Calculated properties

Task: estimate the r²SCAN+rVV10 result for a top Ga atom (originally bonded to 3 O) carrying 3 Cl and 2 PMe3 (the surface has 3 H on its O atoms) on clean (010) facet of β-Ga2O3 (A = 1.37 nm² per surface cell) (remark: a state may be metastable; the surface is metastable, as it has a lower form).
Answer: Bader charge on Ga 1.49 e, total ligand charge from Bader analysis -1.27 e, displacement of the Ga atom toward the vacuum 2.55 angstrom, d_min(Ga–surface) 1.97 angstrom and residual coordination number of the Ga atom to the surface 1